| Compound | Case | Theory | Remark | Result |
|---|---|---|---|---|
| a-SiO₂ with an OH site density of 4.1 sites/nm² | reaction [C4H11O2Si]* + Mo(CO)6 → [C4H11O2Si]Mo(CO)5* + CO at a full inhibitor layer of butyltrihydroxysilane (bound by Si(nBu)(OH)3 + H* → SiC4H11O2* + H2O; 2.8 per nm²), 1.45 nm² cell | HSE06-D3(BJ)//r2SCAN+rVV10 | not checked against measurements; one patch of a glass that a learned potential made; the separated products may be too high; the slab has a lower form | reaction energy (from the separated reactants to the separated products) 0.41 eV |
| elementary step Ti(CH₃)Cl₂* + AlH₃Cl* → TiH(CH₃)Cl₂* + AlH₂Cl* on Al-terminated Al₃Ti(110) | - | r2SCAN+rVV10//rev-vdW-DF2 | this method puts whole depositions too far uphill; may include the slab's own magnetism | reaction energy (each species adsorbed separately) -0.41 eV |
| the reaction O2* → 2 O* on Si-terminated hexagonal MoSi2(10-11) | - | optB88-vdW//rev-vdW-DF2 | not checked against measurements | reaction energy (each species adsorbed separately) -4.07 eV |
| H-transfer step from adsorbed CHCCHCHCC to the Mo(111) surface, CHCCHCHCC* → CCCHCHCC* + H* | - | r2SCAN+rVV10//rev-vdW-DF2 | not checked against measurements | reaction energy (each species adsorbed separately) -0.27 eV |
| cleavage of adsorbed SiHOC(CF₃)(CHC(CF₃)(O)) into surface-bound hexafluoroacetylacetonate and SiH on the (0001) face of ruthenium | hfac: hexafluoroacetylacetonate | optB88-vdW//rev-vdW-DF2 | not checked against measurements | reaction energy (each species adsorbed separately) -0.07 eV |
| W(110) with 0.9 I per nm² on its terrace | etch step *WI3 + *I → WI4(g) (the W is an adatom, and takes I from the terrace), 1.13 nm² cell | rev-vdW-DF2//r2SCAN+rVV10 | not checked against measurements; the initial surface has a lower form; the open-shell product is less sure | reaction energy (to the separated products) 7.47 eV |
| the reaction NH3* → NH2* + H* on Al/Rh-terminated RhAl(110) | - | optB88-vdW//rev-vdW-DF2 | not checked against measurements | reaction energy (each species adsorbed separately) -0.13 eV |
| reaction Al(CH3CH(CH2)CH3)2(CH2CHCH2)* → Al(CH3CH(CH2)CH3)(CH2CHCH2)* + CH3CH(CH2)CH3* on Al/Ni-terminated NiAl(110) | - | RPBE//rev-vdW-DF2 | this method puts whole depositions too far uphill | reaction energy (each species adsorbed separately) -0.14 eV |
| fluorinated monoclinic HfO₂(1̄11) surface at a F coverage of 18.3 nm⁻² | ligand transfer F* + TiCl4 → Cl* + TiFCl3, which hands Cl to a top Hf atom (originally bonded to 5 F and 3 O), 1.31 nm² cell | r2SCAN+rVV10 | not checked against measurements; the ligand ends on another atom; the starting site has a lower form; the surface is metastable, as it has a lower form | reaction energy (from the separated reactants to the separated products) 0.13 eV; desorption energy of the gaseous product 0.52 eV |
| H-transfer step from adsorbed BHCl to the Rh(111) surface, BHCl* → BCl* + H* | - | r2SCAN+rVV10//rev-vdW-DF2 | not checked against measurements; the slab's lower magnetic state isn't used | reaction energy (each species adsorbed separately) -0.99 eV |
| the reaction Ta(CH3)2Cl* → Ta(CH3)2* + Cl* on N-terminated ε-TaN(10-11) | - | RPBE//rev-vdW-DF2 | this method puts whole depositions too far uphill | reaction energy (each species adsorbed separately) -0.45 eV |
| the reaction Al(CH3)3Br* → Al(CH3)2Br* + CH3* on Al-terminated Al3Ta(110) | - | r2SCAN+rVV10//rev-vdW-DF2 | this method puts whole depositions too far uphill | reaction energy (each species adsorbed separately) -0.73 eV |
| surface step Si₂H₆* + I* ⟶ SiH₃SiH₂* + HI* on NbSi₂(101̄2) terminated by Si | - | rev-vdW-DF2 | not checked against measurements | reaction energy (each species adsorbed separately) 0.75 eV |
| Cu(100), with half a layer of Cl in fourfold hollows (c(2×2)) | reaction H2 → H* + H* (on the surface's metal atoms), 1.01 nm² cell | rev-vdW-DF2//r2SCAN+rVV10 | not checked against measurements | reaction energy (from the separated reactants to the adsorbed products, with the surface annealed) 0.32 eV |
| bare Si(100), with buckled dimers (p(2×2)) | reaction Hf(NEtMe)4 → Hf(NEtMe)3* + NEtMe* (dissociative adsorption), 1.18 nm² cell | r2SCAN+rVV10 | not checked against measurements; other bonds change too | reaction energy (from the separated reactants to the product) -3.75 eV |
| formation of SiIN(C(CH₃)(NCH(CH₃)₂))(CH(CH₃)₂)* and I* from SiI₂N(C(CH₃)(NCH(CH₃)₂))(CH(CH₃)₂)* on the CoSi(100) surface terminated by Co and Si atoms | - | RPBE//rev-vdW-DF2 | not checked against measurements | reaction energy (each species adsorbed separately) -0.78 eV |